amorphous InGaZnO4 (cooled at 270 K/ps), O atom (bonded to 2 Ga and 1 Zn; 2.85 Å from the defect) at an O vacancy (charge +2; the missing O was bonded to 1 Ga and 2 Zn; nearest metals Ga at 2.0 Å, Ga at 3.0 Å, Zn at 3.0 Å, Zn at 3.0 Å and Ga at 3.1 Å) by r2SCAN (remark: not checked against measurements; a learned potential made the glass; includes a lasting rearrangement of the glass; without the cell's charged background, about 0.2 eV higher per unit of positive charge; with the core hole its sign may differ) → initial-state O 1s binding-energy shift (relative to its element's mean in the defect-free film) 0.45 eV, initial-state O 1s binding-energy shift (relative to the same atom without the defect) 0.19 eV
amorphous InGaZnO_x (In/Ga/Zn molar ratio 3/2/1), O atom (neighbours In at 2.09 Å (which has 5 O), In at 2.17 Å (6 O), In at 2.28 Å (6 O), In at 2.42 Å (6 O)), pristine, quenched model 1 by r2SCAN (remark: not checked against measurements; a learned potential made the glass) → initial-state O 1s binding-energy shift (relative to its element's mean in the defect-free film) -0.32 eV
amorphous InGaZnO_x (In/Ga/Zn molar ratio 2/1/1), O atom (bonded to 3 In and 1 Zn; 3.67 Å from the defect) at interstitial H (charge +1; as a hydroxyl; nearest metals Zn at 2.4 Å, Ga at 2.5 Å, In at 2.6 Å, In at 2.7 Å and In at 2.7 Å) by r2SCAN (remark: not checked against measurements; a learned potential made the glass; without the cell's charged background, about 0.2 eV higher per unit of positive charge; with the core hole its sign may differ) → initial-state O 1s binding-energy shift (relative to its element's mean in the defect-free film) -0.02 eV, initial-state O 1s binding-energy shift (relative to the same atom without the defect) 0.02 eV
gallium zinc oxide (amorphous, 1 Ga per 5 Zn), O atom (bonded to 4 Zn; 3.55 Å from the defect) at interstitial H (charge +1; as a hydroxyl; nearest metals Zn at 2.4 Å, Zn at 2.6 Å, Zn at 2.6 Å, Zn at 3.0 Å and Ga at 3.0 Å) by r2SCAN (remark: not checked against measurements; a learned potential made the glass; without the cell's charged background, about 0.2 eV higher per unit of positive charge; with the core hole its sign may differ) → initial-state O 1s binding-energy shift (relative to its element's mean in the defect-free film) -0.25 eV, initial-state O 1s binding-energy shift (relative to the same atom without the defect) 0.04 eV
amorphous InGaZnO_x (In/Ga/Zn molar ratio 1/3/6), O atom (bonded to 2 Ga and 1 Zn; 3.56 Å from the defect) at interstitial H (charge -1; as H on metal; nearest metals Ga at 1.6 Å, Zn at 1.9 Å, Zn at 2.6 Å, Ga at 2.7 Å and Ga at 3.1 Å) by r2SCAN (remark: not checked against measurements; a learned potential made the glass; usually not the lowest form at this charge; without the cell's charged background, about 0.2 eV higher per unit of positive charge; with the core hole its sign may differ) → initial-state O 1s binding-energy shift (relative to its element's mean in the defect-free film) -0.16 eV, initial-state O 1s binding-energy shift (relative to the same atom without the defect) -0.15 eV
amorphous InGaZnO_x (In/Ga/Zn molar ratio 5/1/6), O atom (bonded to 1 In and 3 Zn; 3.79 Å from the defect) at interstitial H (charge -1; as a hydroxyl; nearest metals Zn at 2.4 Å, Zn at 2.5 Å, In at 2.6 Å, In at 2.6 Å and In at 3.1 Å) by r2SCAN (remark: not checked against measurements; a learned potential made the glass; it may ionize in a larger cell; metals trap two of the electrons, and in HSE06 such forms are almost never as stable as charge +1; includes a lasting rearrangement of the glass; without the cell's charged background, about 0.2 eV higher per unit of positive charge; with the core hole its sign may differ) → initial-state O 1s binding-energy shift (relative to its element's mean in the defect-free film) -0.02 eV, initial-state O 1s binding-energy shift (relative to the same atom without the defect) -0.09 eV
amorphous InGaZnO_x (In/Ga/Zn molar ratio 1/3/2), O atom (bonded to 1 In and 2 Ga; to 2 Ga and 1 Zn without the defect; 2.91 Å from the defect) at an O vacancy holding one H (charge +1; as H on metal; the missing O was bonded to 2 Ga and 1 Zn; nearest metals Ga at 2.0 Å, Ga at 2.0 Å, Zn at 2.9 Å, Ga at 3.2 Å and Ga at 3.3 Å) by r2SCAN (remark: not checked against measurements; a learned potential made the glass; without the cell's charged background, about 0.2 eV higher per unit of positive charge; with the core hole its sign may differ) → initial-state O 1s binding-energy shift (relative to its element's mean in the defect-free film) 0.02 eV, initial-state O 1s binding-energy shift (relative to the same atom without the defect) 0.18 eV
am-Ga$_{2}$O$_{3}$, O atom (bonded to 3 Ga; 3.48 Å from the defect) at interstitial H (charge -1; as H on metal; nearest metals Ga at 1.6 Å, Ga at 2.5 Å, Ga at 2.6 Å, Ga at 2.8 Å and Ga at 3.7 Å) by r2SCAN (remark: not checked against measurements; a learned potential made the glass; usually not the lowest form at this charge; includes a lasting rearrangement of the glass; without the cell's charged background, about 0.2 eV higher per unit of positive charge; with the core hole its sign may differ) → initial-state O 1s binding-energy shift (relative to its element's mean in the defect-free film) -0.06 eV, initial-state O 1s binding-energy shift (relative to the same atom without the defect) -0.48 eV